Formula & Case & Functional & Remark & Energy of the non-flat (heaped or upright) geometry referenced to the flat-lying geometry [eV] \\
\hline
a 6-atom Nb cluster on bare α-Al2O3(0001) & unreacted with the surface & HSE06+D3(BJ)//r2SCAN+rVV10 & the same calculation in r2SCAN+rVV10 missed its lab check; the flat form isn't level & -0.08 \\
Fe_n (n = 4) on bare rutile-phase TiO$_{2}$(110) & unreacted with the surface & HSE06+D3(BJ)//r2SCAN+rVV10 & the same calculation in r2SCAN+rVV10 missed its lab check; the program warned about an electronic state; depends on the slab's thickness & 0.38 \\
a 3-atom Co cluster on α-cristobalite SiO2(101) with 4.9 single silanols per nm² & unreacted with the surface & r2SCAN+rVV10 & this method missed its lab check; may include a change of the surface itself; rests on an intact structure that is metastable against reacting with the surface & -0.09 \\
niobium cluster (n = 4) on a bare AlN(10$\bar{1}$0) substrate & unreacted with the surface & r2SCAN+rVV10 & this method missed its lab check; the flat form isn't level & 1.16 \\